DFT results

1. ordered In$_{0.5}$GaAl$_{0.5}$O$_{3}$ (R3, rhombohedral), ε_[0001] = +2%, uniaxial: DFT-PBE lattice constant a 5.099 Å, lattice constant c 14.02 Å, density 5.954 g/cm³, mean distance to the nearest neighbour 1.952 Å, shortest distance from O to its first shell of neighbours 1.894 Å, longest distance from O to its first shell of neighbours 2.165 Å